Mg4ZrSnO8 (P2/m), +3% biaxial strain in the (001) plane | DFT-r2SCAN | lattice parameter a: 5.293 Å | length of lattice vector b: 3.184 Å | length of lattice vector c: 9.721 Å | density: 4.410 g cm⁻³ | mean distance to the closest neighbouring atom: 2.047 Å | d_min(Mg–first shell): 2.021 Å
V2WMoS8 (P-6m2) | rev-vdW-DF2 | lattice parameter a: 3.165 Å | length of lattice vector c: 24.18 Å | density: 5.053 g cm⁻³ | mean distance to the closest neighbouring atom: 2.381 Å | d_min(V–first shell): 2.351 Å | distance from vanadium to the furthest atom in its first coordination sphere: 2.353 Å
HfSnS4 (Cmmm), at p = 1 GPa | DFT-PBE | lattice parameter a: 8.518 Å | length of lattice vector b: 8.657 Å | length of lattice vector c: 3.753 Å | density: 5.105 g cm⁻³ | mean distance to the closest neighbouring atom: 2.516 Å
In3GaPSb3 (Pmm2), +0.75% biaxial strain in the (001) plane | DFT-PBEsol | lattice parameter a: 4.455 Å | length of lattice vector b: 4.461 Å | length of lattice vector c: 12.42 Å | density: 5.452 g cm⁻³ | mean distance to the closest neighbouring atom: 2.679 Å | d_min(P–first shell): 2.613 Å
Sm2Co15Ga2 (R-3m) | DFT-PBE | lattice parameter a: 8.408 Å | length of lattice vector c: 12.25 Å
Pt3NiGeSi3 (Pm), (001) plane strained biaxially by -1.6% | DFT-PBE | lattice parameter a: 5.456 Å | length of lattice vector b: 3.534 Å | length of lattice vector c: 6.148 Å | density: 11.22 g cm⁻³ | mean distance to the closest neighbouring atom: 2.392 Å | d_min(Pt–first shell): 2.356 Å
MgAl2O4 (R3m), (0001) plane strained biaxially by -1.5% | DFT-PBE | lattice parameter a: 5.661 Å | length of lattice vector c: 14.30 Å | density: 3.570 g cm⁻³ | mean distance to the closest neighbouring atom: 1.868 Å | d_min(O–first shell): 1.816 Å | distance from oxygen to the furthest atom in its first coordination sphere: 2.050 Å [experiment: unstrained MgAl2O4 (spinel, Fd-3m): density = 3.58 g/cm³]
MnFePd3Ni3 (P-4m2), (001) plane strained biaxially by -0.5% | DFT-PBEsol | lattice parameter a: 3.661 Å | length of lattice vector c: 7.446 Å | density: 10.09 g cm⁻³ | mean distance to the closest neighbouring atom: 2.545 Å | d_min(Mn–first shell): 2.588 Å | distance from manganese to the furthest atom in its first coordination sphere: 2.701 Å
Pb5S3Se2 (R-3m), (0001) plane strained biaxially by +3% | DFT-PBEsol | lattice parameter a: 4.353 Å | length of lattice vector c: 49.98 Å | density: 7.838 g cm⁻³ | mean distance to the closest neighbouring atom: 3.007 Å | d_min(Se–first shell): 3.059 Å | distance from selenium to the furthest atom in its first coordination sphere: 3.062 Å
La2Mn3AuSi4 (P-4m2), +1% biaxial strain in the (001) plane | DFT (LDA) | lattice parameter a: 4.095 Å | length of lattice vector c: 10.04 Å | density: 7.419 g cm⁻³ | mean distance to the closest neighbouring atom: 2.544 Å | d_min(Si–first shell): 2.327 Å | distance from silicon to the furthest atom in its first coordination sphere: 2.555 Å
PbBrI (R3m) | rev-vdW-DF2 | lattice parameter a: 4.496 Å | length of lattice vector c: 20.07 Å | density: 5.871 g cm⁻³ | mean distance to the closest neighbouring atom: 3.125 Å | d_min(Br–first shell): 3.069 Å | distance from bromine to the furthest atom in its first coordination sphere: 3.069 Å
HfGeZr2O8 (P1), +0.75% uniaxial strain along [100] | DFT-PBE | lattice parameter a: 5.112 Å | length of lattice vector b: 5.105 Å | length of lattice vector c: 5.389 Å | density: 6.705 g cm⁻³ | mean distance to the closest neighbouring atom: 1.965 Å | d_min(Ge–first shell): 1.831 Å